Q: What does hybrid DFT (HSE06) give for a (0001) slab of Bi8AuNi3 (space group R-3, #148) (11.2 Å thick film)?
A: The theoretical band gap E_g is 0.00 eV.

Q: What does r2SCANh give for a neutral O_i center in VInCaF6 (space group P312, #149) (supercell of 27 atoms)?
A: The net spin magnetic moment per cell is 4 Bohr magnetons.

Task: estimate the hybrid DFT (HSE06) result for Zn2HgS2Se (space group R3m, #160).
Answer: volume per atom 22.9 Å3/atom

Task: estimate the HSE06+D3 result for a 2D form of ScSe2 (space group P-1, #2) (3-layer-thick film).
Answer: cleaving energy 0.30 J m⁻²

Q: What does DFT (r2SCAN) give for a neutral He interstitial in GeSi15 (space group Amm2) (32-atom cell, Si-rich)?
A: The defect formation enthalpy ΔH_f is 1.13 eV.

Task: estimate the N12 result for Si substituting for Ge in Heusler FeCo2Ge (space group Fm-3m) (1 in 8) (remark: doubtful: it includes the strain energy of another functional's geometry).
Answer: substitutional energy -0.68 eV

Q: What does DFT-PBEsol give for BaI4 (space group P-1, #2)?
A: The formation enthalpy is -1.34 eV/atom.

Q: What does r2SCAN+D3(BJ)-ATM give for a neutral V_In center (site 2 of 4) in In6N2P3As (space group Cm, #8) (36-atom host supercell, chemical potentials taken from the elemental phases)?
A: The defect formation enthalpy ΔH_f is 3.00 eV.